formula	space group	case	functional	remark	result
Ga2BAs3	#136	H in an interstitial position (H_i)	r²SCAN, against HSE06's band edges	-	donor level below the CBM 0.80 eV; min(ET − EV, EC − ET) for the deepest defect level 0.28 eV; defect acceptor level above the valence band edge 0.28 eV; defect formation energy of interstitial hydrogen in the +1 charge state for EF at the top of the valence band 1.43 eV
Cu2SiTe3	#36	H in an interstitial position (H_i)	r²SCAN, against HSE06's band edges	-	donor level below the CBM 0.78 eV; defect acceptor level above the valence band edge 0.10 eV; min(ET − EV, EC − ET) for the deepest defect level 0.10 eV; defect formation energy of interstitial hydrogen in the +1 charge state for EF at the top of the valence band 1.42 eV
K3Na2In4I9	I4/mmm	interstitial H	r²SCAN+rVV10, against HSE06's band edges	-	donor level below the CBM 1.49 eV; defect acceptor level above the valence band edge 0.39 eV; min(ET − EV, EC − ET) for the deepest defect level 0.39 eV; defect formation energy of interstitial hydrogen in the +1 charge state for EF at the top of the valence band 1.59 eV
YTa3O9	#11	Cu in an interstitial position (Cu_i)	r²SCAN, against HSE06's band edges	-	donor level below the CBM 0.08 eV; min(ET − EV, EC − ET) for the deepest defect level 2.27 eV
monoclinic gallium monotelluride	-	H in an interstitial position (H_i)	r²SCAN+rVV10, against HSE06's band edges	relaxed again to an a axis 6% shorter than its try's	donor level below the CBM 0.89 eV; defect acceptor level above the valence band edge 0.79 eV; min(ET − EV, EC − ET) for the deepest defect level 0.79 eV; defect formation energy of interstitial hydrogen in the +1 charge state for EF at the top of the valence band 0.93 eV
TiGe2O6	#60	F in an interstitial position (F_i)	r²SCAN, against HSE06's band edges	-	donor level below the CBM 2.41 eV; defect acceptor level above the valence band edge 1.81 eV; min(ET − EV, EC − ET) for the deepest defect level 1.81 eV
dialuminum tritelluride	#169	Sb incorporated on the Te sublattice (Sb_Te)	r²SCAN+rVV10, against HSE06's band edges	-	donor level below the CBM 1.58 eV; defect acceptor level above the valence band edge 1.22 eV; min(ET − EV, EC − ET) for the deepest defect level 0.80 eV; peak position of the acceptor luminescence band 1.00 eV; classical capture barrier height in the configuration coordinate diagram 1.15 eV
ordered Ga0.5Al1.5O3	#33	Au in an interstitial position (Au_i)	r²SCAN, against HSE06's band edges	-	donor level below the CBM 1.30 eV; min(ET − EV, EC − ET) for the deepest defect level 2.15 eV; defect acceptor level above the valence band edge 4.60 eV